Simulation summary

formula & symmetry & case & theory & remark & specific surface energy [J m⁻²] \\
\hline
Ti2Mo2N3(100) surface & I4/mmm & 8.4 Å film & SevenNet-l3i5 (machine-learned potential) & - & 1.4 \\
KCuSe(11-20) surface & P6_3/mmc & 8.2 Å film & r2SCAN & - & 0.4 \\
VSi2O6(001) surface & C2/c & 5.0 Å film & PBEsol & - & 1.5 \\
MgInSnBi(110) surface & P4mm & 9.7 Å film & r²SCAN+SOC & doubtful: it includes the strain energy of another functional's geometry & 0.3 \\
MnCo & P-3m1 & (10-10) surface, 6.3 Å film & PET-OMat-S (machine-learned potential) & - & 2.5 \\
CoPd(10-11) surface & R-3m & 9.1 Å film & HSE12s & doubtful: it includes the strain energy of another functional's geometry & 1.0 \\
Ga2Al3P5(11-20) surface & R3m & 3.9 Å film & PBEsol & - & 0.8 \\
Ba2PtCu(11-20) surface & R3m & 8.9 Å film & LDA & doubtful: it includes the strain energy of another functional's geometry & 0.6 \\
Lu2TiO5(001) surface & Cmcm & 10.3 Å film & HSE03 & doubtful: it includes the strain energy of another functional's geometry & 1.4 \\
Mn2CoAl2B2(100) surface & Cmmm & 5.7 Å film & PET-OMat-S (machine-learned potential) & - & 2.9 \\
Zr2AuAl2 & P4/mbm & (100) surface, 19.7 Å film & r²SCAN+SOC & doubtful: it includes the strain energy of another functional's geometry & 1.9 \\
Y3CBi(100) surface & P4/mbm & 10.3 Å film & PET-OMat-S (machine-learned potential) & - & 0.8 \\
V3Mo3Sb2(10-10) surface & R32 & 4.1 Å film & r²SCAN+SOC & doubtful: it includes the strain energy of another functional's geometry & 1.8 \\
TiNiAg(110) surface & I4mm & 8.9 Å film & PBEsol & - & 1.8 \\
Sb4Te3(11-20) surface & R-3m & 4.3 Å film & r2SCAN & - & 0.3 \\
NbPtPd4(100) surface & Cmmm & 7.8 Å film & HSE06 & doubtful: it includes the strain energy of another functional's geometry & 1.9 \\
CoPtCu2(100) surface & I4/mmm & 7.3 Å film & MS-B86bl & doubtful: it includes the strain energy of another functional's geometry & 1.7 \\
Y4CuIn(010) surface & P2_1/m & 10.4 Å film & LDA & doubtful: it includes the strain energy of another functional's geometry & 1.4 \\
MgSc3In(001) surface & Cmcm & 9.3 Å film & vdW-DF3-opt1 & doubtful: it includes the strain energy of another functional's geometry & 1.3 \\
SrTcO3(100) surface & C2/m & 12.2 Å film & LDA & doubtful: it includes the strain energy of another functional's geometry & 0.6 \\
SrCoNi2 & R-3m & (11-20) surface, 4.0 Å film & mBEEF & doubtful: it includes the strain energy of another functional's geometry & 1.3 \\
Nb5Te4(101) surface & I4/m & 10.3 Å film & SOGGA & doubtful: it includes the strain energy of another functional's geometry & 1.5 \\
In3Ga2As4Sb(010) surface & Cm & 4.2 Å film & vdW-DF3-opt2 & doubtful: it includes the strain energy of another functional's geometry & 0.5 \\
Ra2MgF6 & I4/mmm & (100) surface, 8.2 Å film & HSE06 & - & 0.4 \\